Compound & Symmetry & Case & Functional & Remark & E$_f$ [eV] \\
\hline
orthorhombic Nb$_2$RuPd$_5$ & #55 & Pd$_\text{Ru}^{0}$, 32-atom host supercell, chemical potentials taken from the elemental phases & r2SCAN-L & doubtful: it includes the strain energy of another functional's geometry & 0.49 \\
tetragonal Rh$_2$NiGa$_3$ & #123 & V$_\text{Rh}^{0}$, 24-atom host supercell, chemical potentials taken from the elemental phases & HSE & doubtful: it includes the strain energy of another functional's geometry & 1.77 \\
monoclinic ScIn$_7$N$_8$ & #12 & Li$_\text{i}^{0}$, 32-atom host supercell, chemical potentials taken from the elemental phases & optB88-vdW & doubtful: it includes the strain energy of another functional's geometry & 2.46 \\
cubic CaRh$_2$ & #227 & V$_\text{Ca}^{0}$, supercell of 24 atoms, under calcium-rich conditions & PET-OMat-S (machine-learned potential) & - & 3.30 \\
Sr2Pt3GaSi4 & P-4m2 & neutral Ga-on-Si antisite (site 2 of 3), 30-atom cell, from the pure elements & r²SCAN & - & 0.07 \\
tetragonal Ni$_6$In$_2$N & #123 & V$_\text{In}^{0}$, 36-atom host supercell, chemical potentials taken from the elemental phases & GGA-PBEsol & - & 2.19 \\
Ba3Ge4 & Cmmm & neutral Ge interstitial, 28-atom cell, Ba-rich & AM05 & doubtful: it includes the strain energy of another functional's geometry & 1.66 \\
BaMnS2O8 & P321 & neutral Li interstitial, 36-atom cell, from the pure elements & r2SCAN+rVV10 & doubtful: it includes the strain energy of another functional's geometry & 0.86 \\
tetragonal TiPt$_6$Ga & #123 & V$_\text{Pt}^{0}$ (next to 4 Ga and 8 Pt), 32-atom host supercell, chemical potentials taken from the elemental phases & r²SCAN & doubtful & 1.16 \\
rhombohedral In$_2$Al$_6$As$_3$Sb$_5$ & #160 & As$_\text{Sb}^{0}$ (site 3 of 5), 48-atom host supercell, chemical potentials taken from the elemental phases & GGA-PBEsol & - & -0.46 \\
tetragonal BeCdSe$_2$ & #115 & F$_\text{i}^{0}$, 32-atom host supercell, chemical potentials taken from the elemental phases & HSE & doubtful: it includes the strain energy of another functional's geometry & -1.57 \\
tetragonal PtAgCu$_6$ & #123 & V$_\text{Cu}^{0}$ (next to 4 Ag and 8 Cu), 32-atom host supercell, chemical potentials taken from the elemental phases & PET-MAD-S 1.6 (machine-learned potential) & - & 0.85 \\